Task: estimate the RPBE//r2SCAN+rVV10 result for the reaction PhCOOH → C7H5O2* + H* (by O-H scission; PhCOOH = benzoic acid) on bare W(110) (1.13 nm² cell) (remark: r2SCAN+rVV10 missed its lab check on barriers).
Answer: activation barrier (from the adsorbed state) 0.39 eV and transition-state energy (relative to the separated reactants) -1.09 eV

Q: What does HSE06-D3(BJ)//r2SCAN+rVV10 with a ωB97M-V cluster correction give for the etch step (*Si)3SiBr + HF(g) → (*Si)3SiF + HBr(g) (HF replacing Br) on Si(111), with one Br on each top Si atom (1.15 nm² cell) (remark: r2SCAN+rVV10 missed its lab check on barriers; a higher saddle may lie on the way)?
A: The activation barrier (from the adsorbed state) is 1.89 eV, the transition-state energy (relative to the separated reactants) is 1.72 eV and the reverse barrier (from the adsorbed products) is 2.07 eV.

Q: What does RPBE//r2SCAN+rVV10 give for the ligand transfer F* + Si(CH3)4 → CH3* + SiF(CH3)3, which hands CH3 to a top Zr atom (originally bonded to 5 F and 3 O) on surface-fluorinated monoclinic ZrO₂(1̄11) (F coverage: 18.0 atoms/nm²) (cell area 1.33 nm²) (remark: r2SCAN+rVV10 missed its lab check on barriers; a higher saddle may lie on the way; a lower path may exist; other bonds change too; the starting site has a lower form; the surface is metastable, as it has a lower form)?
A: The activation barrier (from the adsorbed state) is 2.59 eV, the transition-state energy (relative to the separated reactants) is 2.87 eV and the reverse barrier (from the adsorbed products) is 0.91 eV.

Task: estimate the RPBE//r2SCAN+rVV10 result for the reaction N-SiH(NMe2)2* + H → N-SiH(NMe2)(NMeCH2)* + H2 (hydrogen abstraction by a radical; following N-H* + SiH(NMe2)3 → N-SiH(NMe2)2* + HNMe2; the grafted Si is bonded to one NH of the surface) on β-Si₃N₄(0001) bearing 6.0 NH₂ groups and 6.0 NH groups per nm² (surface supercell of 1.50 nm²) (remark: not checked against measurements).
Answer: activation barrier (from the adsorbed state) -0.02 eV, transition-state energy (relative to the separated reactants) -0.02 eV, reverse barrier (from the adsorbed products) 0.61 eV and overall barrier (largest rise from any state to a later one, desorption included) 0.01 eV

Q: What does rev-vdW-DF2//r2SCAN+rVV10 give for the etch step *Rh + *O → RhO(g) (the Rh is an adatom, and takes O from the terrace) on Rh(111) at a terrace loading of 1.0 O/nm² (cell area 0.99 nm²) (remark: not checked against measurements; its electronic state is in doubt; r2SCAN+rVV10's magnetism here may be an artefact)?
A: The activation barrier is 0.35 eV and the reverse barrier (from the adsorbed products) is 0.14 eV.

Q: What does RPBE//r2SCAN+rVV10 give for the etch step (*O)2Si(OH)2 + H3PO4(g) → (*O)Si(OH)2(OPO(OH)2) + *OH (H3PO4 breaking the Si-O back bond; once the site has reacted with 1 H2O) on amorphous SiO2 with 4.1 OH per nm² (at the Si that starts bonded to O at 1.61, O at 1.63, O at 1.63 and O at 1.63 Å, whose 1.63 Å bond breaks, 1.45 nm² cell) (remark: r2SCAN+rVV10 missed its lab check on barriers; a higher saddle may lie on the way; one patch of a glass that a learned potential made; one site of one small amorphous model; the surface is metastable, as it has a lower form)?
A: The activation barrier (from the adsorbed state) is 1.48 eV, the transition-state energy (relative to the separated reactants) is 1.11 eV and the reverse barrier is 1.06 eV.

Task: estimate the r2SCAN+rVV10 result for the reaction AlCl3 → AlCl2* + Cl* (dissociative adsorption) on adsorbate-free Ir(111) (surface supercell of 1.02 nm²) (remark: this method missed its lab check on barriers).
Answer: activation barrier (from the adsorbed state) 0.34 eV, transition-state energy (relative to the separated reactants) -1.92 eV and reverse barrier 0.13 eV

Q: What does HSE06-D3(BJ)//r2SCAN+rVV10 give for the ligand transfer F* + SiHCl(CH3)2 → Cl* + SiHF(CH3)2, which hands Cl to a top La atom (originally bonded to 9 F) on (0001) surface of LaF₃ (cell area 1.33 nm²) (remark: r2SCAN+rVV10 missed its lab check on barriers)?
A: The activation barrier (from the adsorbed state) is 0.57 eV, the transition-state energy (relative to the separated reactants) is -0.10 eV and the reverse barrier (from the adsorbed products) is 0.26 eV.